Computed values

With r2SCAN+rVV10, we obtain for HNEt2 adsorbed on bare W(110) (molecular adsorption, coverage 0.88 nm⁻²) a slab deformation energy of 0.13 eV, an adsorbate preparation energy of 0.16 eV, an interaction energy of the deformed adsorbate and surface of -1.89 eV and an Ec^nl contribution to E_ads of -0.51 eV.
With transition-state theory on RPBE with PBEsol's prefactor, we obtain for a single Rh adatom at an A step (with a square microfacet), with Zn in every second site of its edge, of Rh(111) (remark: the same calculation in r2SCAN+rVV10 missed its lab check on barriers; the added element's arrangement is assumed) a single-path rate of terrace migration by hopping at 25 °C of 1.1e+10 s⁻¹ and a single-path rate of terrace migration by hopping at 100 °C of 3.2e+10 s⁻¹.
With HSE06 + Boltzmann transport with a constant mean free path, we obtain for LiMgAuSn [F-43m] (r2SCAN structure) (remark: the same calculation in r2SCAN missed its lab check; the lattice has imaginary phonons at 295 K in one or more functionals) a 295 K Hall concentration (unsigned, from the mean Hall coefficient) of 4.00 ×10²² cm⁻³ and a Hall mobility per nm of mean free path at 295 K of 0.518 cm2/V·s.
Calculations on a native N interstitial in α-GaN (charge 0, spin 1/2, about Cs symmetry, nucleus: Ga with 4 N at 1.89 to 1.94 Å, 2.63 Å from the atom with the most spin, mean of 2 alike) with r2SCAN on HSE06 geometries yield a nuclear quadrupole coupling constant (NQCC) of gallium-69 of 23.8 MHz and a spin-up minus spin-down electron count in the atom's Voronoi cell of 0.032 electrons.
With HSE06, we obtain for substitutional Sb at a Si dangling-bond site back-bonded to three N atoms near the SiO₂/Si₃N₄ interface (6.8 Å into the a-Si₃N₄ from interface 1) (remark: one site in one model) a net spin magnetic moment in charge state -1 of 1 Bohr magnetons, a nearest-neighbor distance of the Sb atom, to N, charge state -1 of 2.099 Å, an IAO atomic charge of Sb for the defect in charge state -1 of 0.85 e and a max. Hirshfeld spin per atom (Sb, q = -1) of 0.52 Bohr magnetons.
With ωB97M-V//ωB97X-D3(BJ), we obtain for the gas-phase dissociation InH(NEt2)⁺ → InH⁺ + NEt2 (remark: not checked against measurements) a dissociation energy at 0 K of 3.08 eV.
With r²SCAN, we obtain for magnesium and tantalum co-doped GaN, hexagonal BN-like polymorph with planarity enforced, 25% and 12.5% of cation sites respectively (σ = 0, single SQS configuration, Ga₃₀Mg₁₂Ta₆N₄₈) (remark: not checked against measurements) an a of 3.426 Å and a cell parameter c of 4.514 Å.
With HSE06, we obtain for Sb on Zn's site in wurtzite ZnO [P63mc] (charge +2, spin 1/2, about C3v symmetry, nucleus: Zn with 4 O at 1.96 to 2.05 Å, 5.16 Å from the atom with the most spin) (remark: this charge is never the stable one) a quadrupole coupling constant of ⁶⁷Zn of 12.7 MHz, a ηQ of 0.00, a spin-up minus spin-down electron count in the atom's Voronoi cell of 0.002 electrons, an integrated s spin density inside the atomic PAW sphere of 0.001 electrons and a p-orbital spin population in the atom's PAW sphere of 0.001 electrons.
Calculations on PH₃ over Ir(111) partly covered by a (2×2) O adlayer of one-quarter monolayer in fcc threefold hollows (coverage 0.98 per nm², reacted: split into PH (on Ir and O), OH (with O from the surface, unbound) and H (on Ir), 2 P-H bonds opened) with rev-vdW-DF2 (remark: not checked against measurements; other products may be lower) yield a reactive chemisorption energy, gas-phase reference (negative = exothermic) of -3.23 eV.
Calculations on I⁻ production by DEA to gas-phase GeFI with GeF as the neutral fragment with B2GP-PLYP-D3(BJ)//ωB97X-D3(BJ) (remark: not checked against measurements) yield a reaction threshold energy from thermochemistry at 0 K of -0.01 eV.
With rev-vdW-DF2, we obtain for Ru/Si-terminated CsCl-structured RuSi(110) with adsorbed cyclo[CH(Si)CHCHCHCH] (remark: this method missed its lab check; some starts fell apart, so it may be short-lived) a formation energy w.r.t. SiH₄(g) + CH₄(g) + H₂(g) of 4.67 eV.
Calculations on the gas-phase dissociation AlMe2I → AlMeI + CH3 with PBE0-D3(BJ)//ωB97X-D3(BJ) (remark: not checked against measurements) yield a bond dissociation energy (BDE) at 0 K of 3.33 eV.
Calculations on a free-standing (110) film of 6 cation layers cut from rock salt (Fm-3m) AlN (bare) with one-shot HSE06 on r2SCAN+rVV10 orbitals and geometries (remark: this method missed its lab check; the k-mesh can miss a band edge) yield an ionisation energy I from bulk Ev (mean of top and bottom faces) of 6.16 eV.
With r2SCAN+rVV10, we obtain for an inhibitor layer of tris(dimethylamino)(methyl)silane (bound by SiMe(NMe2)3 + H* → SiC5H15N2* + C2H7N) on amorphous HfO2 with 6.7 OH per nm² (1.19 nm² cell, 0.8 molecules per nm²) (remark: one patch of a glass that a learned potential made; this layer may not form) a mean Si–O bond distance between adsorbate and surface of 1.60 Å, a mean charge of a molecule's largest adsorbed fragment from Bader analysis of 0.89 e and a change in the surface-normal dipole moment per cell compared with the uninhibited surface, positive if its positive end is on the vacuum side of 0.32 e Å.
Calculations on on Ru(0001), the step Ru(cyclo-CCHCHCHCH)(C₂H₅)(CO)₂(a) → Ru(C₂H₅)(CO)₂(a) + cyclo-CCHCHCHCH(a) with harmonic transition-state theory on optB88-vdW//rev-vdW-DF2 (remark: the same calculation in rev-vdW-DF2 missed its lab check on barriers; a ligand is bound by another atom than usual) yield a log10 kf(200 °C) in s⁻¹ of 0.8, a log10 kf(300 °C) in s⁻¹ of 2.9 and a log10 kf(400 °C) in s⁻¹ of 4.4.
Calculations on the gas-phase reaction GeMe3(NEtMe) → GeMe3(NHMe) + C2H4 with transition-state theory on r2SCAN-D4//PBE0-D3(BJ) (remark: not checked against measurements) yield a log10[k∞(200 °C)/s⁻¹] of -14.3, a log10[k∞(300 °C)/s⁻¹] of -9.5 and a log10[k∞(400 °C)/s⁻¹] of -6.1.